Compound  System  Theory  Remark  Result
a-HfO$_{2}$ on a-In$_{3}$GaZn$_{2}$O$_{8}$  In atom (bonded to 4 O at 2.17 to 2.31 Å and 1 Zn at 2.65 Å; 1.9 Å from the defect's centre; 1.4 Å into the amorphous In3GaZn2O8 from the interface) at an O vacancy (charge 0; 0.4 Å into the amorphous HfO2 from the interface) in a stack  PBEsol ΔSCF on HSE06 geometries  atoms' shifts narrowly missed their lab check; one small model of the interface  core-level In 3d binding-energy shift (relative to the same atom without the defect) -0.60 eV; initial-state part of the In 3d shift (relative to the same atom without the defect) -0.24 eV; final-state (screening) part of the In 3d shift (relative to the same atom without the defect) -0.36 eV
In on Si's site in free-standing monolayer WSi2N4  -  rev-vdW-DF2  depends on the cell's size; not checked against measurements  formation energy when neutral (from solid In and diamond-structure Si) 4.14 eV
4L GaSe (stacking sequence AbbA CaaC AccA CbbC, from the bottom)  stacking sequence read from the bottom up, capital letters denote anions  r2SCAN+rVV10  not checked against measurements  valence band maximum relative to the vacuum above (at 0.07 of the way from Γ to K) -5.510 eV; share of the valence band maximum on layer 1 from the bottom 15 %; share of the valence band maximum on layer 2 from the bottom 35 %; share of the valence band maximum on layer 3 from the bottom 35 %; share of the valence band maximum on layer 4 from the bottom 15 %; conduction band minimum relative to the vacuum above (at Γ) -3.788 eV
Hacac adsorbed on Al-terminated Ni2Al3(10-11)  Hacac: acetylacetone (enol)  r2SCAN+rVV10//rev-vdW-DF2  the same calculation in rev-vdW-DF2 missed its lab check  adsorption energy (negative if bound) -3.08 eV; formation energy (against CH4(g), H2O(g) and H2(g)) 2.94 eV